alpha-quartz SiO<sub>2</sub>, oxygen vacancy defect paired with germanium replacing silicon, net spin 0 μB at charge 0 and 1 μB at charge -1 | HISS (remark: the same atoms are lower as another defect; such values missed their lab check) | vertical photoionization energy (electron release from charge -1): 3.26 eV | vertical emission energy if radiative (hole capture at charge -1): 5.71 eV
hexagonal La2O3 (P-3m1), Co on La's site, net spin 6 μB at charge +2 and 5 μB at charge +1 | HSE06 (remark: the same atoms are lower as another defect; the spin is unsure; the host also self-traps holes; such energies were too low in their lab check) | vertical photoionization energy (hole release from charge +2): 1.77 eV
bixbyite In<sub>2</sub>O<sub>3</sub>, indium vacancy defect paired with zinc replacing indium, on the In site with 6 O neighbours at a mean 2.18 Å and the In site with 6 O neighbours at a mean 2.19 Å, net spin 2 μB at charge 0 and 1 μB at charge -1 | r²SCAN (remark: such energies were too low in their lab check) | vertical photoionization energy (electron release from charge -1): 1.44 eV
c-BN, hydrogen in an interstitial position, net spin 1 μB at charge 0 and 0 μB at charge -1, in a metastable form at charge -1 | DD-r²SCAN (remark: such values missed their lab check) | vertical photoionization energy (electron release from charge -1): 2.19 eV | vertical emission energy if radiative (hole capture at charge -1): 4.49 eV
beta-Ga<sub>2</sub>O<sub>3</sub> (C2/m), gallium vacancy defect paired with zirconium replacing gallium, on the Ga site with 4 O neighbours at a mean 1.84 Å and the Ga site with 4 O neighbours at a mean 1.84 Å, net spin 1 μB at charge +1 and 2 μB at charge 0, in a metastable form at charge +1 | DD-r²SCAN (remark: it has rearranged away from the named sites; one charge is never the lowest (negative U); may be a broken-symmetry spin state; the host also self-traps holes; its two charges lie on unlike sites; such values missed their lab check) | vertical photoionization energy (hole release from charge +1): 2.58 eV
zincblende GaAs (F-43m), arsenic vacancy defect paired with oxygen replacing arsenic, net spin 0 μB at charge 0 and 1 μB at charge -1 | r²SCAN (remark: one charge is never the lowest (negative U); the same atoms are lower as another defect; such energies were too low in their lab check) | vertical photoionization energy (electron release from charge -1): 0.36 eV | vertical emission energy if radiative (hole capture at charge -1): 0.60 eV
hexagonal GaN, magnesium replacing gallium paired with lithium replacing gallium, net spin 1 μB at charge 0 and 2 μB at charge -1, in a metastable form at charge -1 | DD-r²SCAN (remark: such values missed their lab check) | vertical photoionization energy (electron release from charge -1): 1.82 eV | vertical emission energy if radiative (hole capture at charge -1): 1.87 eV
rutile TiO<sub>2</sub> (P4<sub>2</sub>/mnm), rhenium replacing titanium, net spin 0 μB at charge +3 and 1 μB at charge +2 | r²SCAN (remark: depends on the cell's size; such energies were too low in their lab check) | vertical photoionization energy (electron release from charge +2): 1.71 eV
monoclinic HfO<sub>2</sub> (P2<sub>1</sub>/c), hydrogen in an interstitial position paired with an oxygen vacancy defect, on the O site with 4 Hf neighbours at a mean 2.20 Å, net spin 1 μB at charge 0 and 0 μB at charge -1, in a metastable form at charge 0 | r²SCAN (remark: one charge is never the lowest (negative U); such energies were too low in their lab check) | vertical photoionization energy (electron release from charge -1): 2.07 eV